When wurtzite CdSe (P63mc) with Br on 6.25% of the Se sites (1.1×10²¹ cm⁻³) (periodic array of neutral dopants, at the undoped r2SCAN+rVV10 lattice, site symmetry 3m) is calculated with r²SCAN (remark: not checked against measurements), the ⟨dNN⟩ around Br is 2.849 angstrom, the min. NN distance of Br is 2.839 angstrom, the max. Br NN distance is 2.879 angstrom, the off-site displacement of the bromine atom is 0.04 angstrom and the average bond length of the replaced host atom before doping is 2.642 angstrom.